Compound & Space group & System & Functional & WF [eV] \\
\hline
ZrVP(001) slab & Pnma & 11.7 Å film & GGA-PBE & 3.89 \\
TiCrN2(110) slab & P4/mmm & 8.3 Å film & GGA-PBE & 3.15 \\